Q: What does r²SCAN shifted to the HSE06 gap give for Sr4Al6O12(SO4) (space group I-43m)?
A: The long-wavelength refractive index is 1.55, the electronic part of the relative permittivity (εel) is 2.41, the refractive index at 589 nm is 1.56, the Abbe number Vd is 65, the threshold energy for direct absorption of 1 per micrometer is 6.63 eV and the calculated excess of the optical onset over the energy gap is 0.92 eV.

Task: estimate the DFT (r2SCAN) result for monoclinic CaLa2HfP4 (space group P2/m, #10).
Answer: reflectance at 450 nm 33 %, reflectance at 550 nm 36 %, reflectance at 633 nm 37 % and reflectance at 650 nm 37 %